Calculated properties

clean (100)-oriented TiN surface, reaction [C4H7O]* + Mo(CO)6 → [C4H7O]Mo(CO)5* + CO at a full inhibitor layer of butanal (bound by butanal → C4H7O* + ½ H2; 5.6 per nm²), less one molecule per cell,, 1.78 nm² cell by rev-vdW-DF2//r²SCAN+rVV10 (remark: not checked against measurements; an unconfirmed saddle) => transition-state energy relative to the separated reactants 1.87 eV, ΔE‡ (from the adsorbed state) 2.21 eV
amorphous Al2O3 with 7.2 OH/nm², reaction O-H* + ZnEt2 → O-ZnEt* + C2H6 (ZnEt2 = diethylzinc) at a full inhibitor layer of aniline (bound by aniline + OH* → C6H6N* + H2O; 4.5 per nm²), 1.11 nm² cell by rev-vdW-DF2//r²SCAN+rVV10 (remark: not checked against measurements; one patch of a glass that a learned potential made; the slab has a lower form) => transition-state energy relative to the separated reactants 1.74 eV, ΔE‡ (from the adsorbed state) 2.14 eV, change in transition-state energy due to the inhibitor (inhibited − uninhibited, most favorable site on each) 2.16 eV, reaction energy from the separated reactants to the adsorbed products -0.83 eV, E(separated products) − E(separated reactants) -0.62 eV
non-crystalline HfO2 with an areal fluorine density of 6.7 atoms nm⁻², reaction F* + HfCl4 → Cl* + HfFCl3, 1.19 nm² cell by HSE06-D3(BJ)//r²SCAN+rVV10 (remark: r2SCAN+rVV10 missed its lab check on barriers; one patch of a glass that a learned potential made; the saddle may be that of another motion; the slab has a lower form) => transition-state energy relative to the separated reactants -1.30 eV
bare Cu(111), reaction SiH2(NEt2)2 → SiH(NEt2)2* + H* (SiH2(NEt2)2 = bis(diethylamino)silane) at a full inhibitor layer of butanethiol (bound by BuSH → C4H9S* + ½ H2; 6.1 per nm²), 1.48 nm² cell by r²SCAN+rVV10 (remark: not checked against measurements; a surface atom is drawn up, over an unknown barrier; from a constrained structure, not a true saddle; its electronic state is in doubt) => transition-state energy relative to the separated reactants 3.40 eV, ΔE‡ (from the adsorbed state) 3.87 eV, change in transition-state energy due to the inhibitor (inhibited − uninhibited, most favorable site on each) 5.12 eV